First-principles data

According to r2SCAN+rVV10, monoclinic RbTlHgCl$_4$ (rubidium thallium mercury chloride) in P2$_1$/m, #11 has a theoretical minimum direct band gap of 3.41 eV and a theoretical fundamental gap including spin–orbit effects of 3.20 eV.
At the r2SCAN+rVV10 level, monoclinic Ba$_2$K$_4$GeP$_4$ in Cc, #9 shows a 4p orbital population per Ge atom (occupied states) of 2.6, a 3p orbital population per P atom (occupied states) of 4.5 and a normalized first moment of the occupied P 3p projected density of states about the VBM of -1.10 eV.
At the r2SCAN+rVV10 level, alpha-BiBr in C2/m, #12 shows a stiffness coefficient c$_{11}$ of 22.3 GPa, a stiffness coefficient c$_{12}$ of 18.6 GPa, a stiffness coefficient c$_{13}$ of 9.6 GPa, a stiffness coefficient c$_{22}$ of 56.4 GPa, a stiffness coefficient c$_{23}$ of 7.6 GPa and a stiffness coefficient c$_{33}$ of 31.4 GPa.
According to GW (G0W0@r2SCAN), orthorhombic CaRh$_2$O$_4$ (calcium rhodium oxide) in Pnma, #62 has a theoretical E$_{gap}$ of 2.2 eV.